DFT results

Al6OsReU4 (No. 164) by SevenNet-0 (machine-learned potential) (remark: doubtful: the cell and its end members may not have kept one structure) => energy of mixing from U2OsAl3 and U2ReAl3 in the P63/mmc structure 1.944 meV/atom